First-principles data

compound  case  theory  remark  surface energy (mean of both faces) [J/m2]  energy relative to the bulk monoclinic (P21/c) phase [meV per cation]  energy of the crystal that it was cut from relative to the bulk monoclinic (P21/c) phase [meV per cation]  magnitude of the difference between its faces' vacuum levels [eV]
unsupported 4-cation-layer HfO2 (001) slab cleaved from the antipolar Pbca phase  indexed on a 10.0 × 5.2 × 5.0 Å cell, bare  r2SCAN+rVV10  not checked against measurements  2.2  914.1  24.0  0.00
free-standing (110) slab of tetragonal (P42/nmc) ZrO2 with 8 cation layers  indexed on a 3.6 × 3.6 × 5.2 Å cell, in-plane lattice relaxed, with areas as cut, bare  r2SCAN on r2SCAN+rVV10 geometries  not checked against measurements  1.7  430.9  79.8  0.01
unsupported 5-cation-layer Hf0.5Zr0.5O2 (210) slab cleaved from the antipolar Pbca phase  indexed on a 10.0 × 5.2 × 5.1 Å cell, Hf and Zr in alternate planes, bare  PBEsol on r2SCAN+rVV10 geometries  not checked against measurements  1.7  815.5  41.1  0.20